BN (space group F-43m), C on B's site next to a vacancy of B, charge -1, spin 1/2, about Cs symmetry, nucleus: B with 4 N at 1.52 to 1.59 Å, 1.52 Å from the atom with the most spin, mean of 2 alike by DFT-HSE06 => quadrupole coupling eQVzz/h of ¹¹B 0.47 MHz, field-gradient asymmetry η 0.73, net spin on the atom (in its Voronoi cell) -0.005 electrons, net s spin on the atom (in its PAW sphere) -0.004 electrons, net p spin on the atom (in its PAW sphere) -0.012 electrons